First-principles data

V_N–2F complex near the HfO$_2$/GaN(0001) interface, 1.5 Å into the GaN from interface 1, the Ga face, (0001), of GaN against HfO2 by r²SCAN (remark: one site in one model; the defect moves or rebonds away from this site; includes a wider rearrangement of the stack; not checked against measurements) -> binding energy (positive if bound) relative to 2 separate atoms of interstitial F 5.1 Å into the GaN (Fermi level at the VBM of GaN) 7.27 eV, binding energy (positive if bound) relative to 2 separate atoms of interstitial F 5.1 Å into the GaN (Fermi level at mid-gap of GaN) 7.06 eV, binding energy (positive if bound) relative to 2 separate atoms of interstitial F 5.1 Å into the GaN (Fermi level at the CBM of GaN) 4.69 eV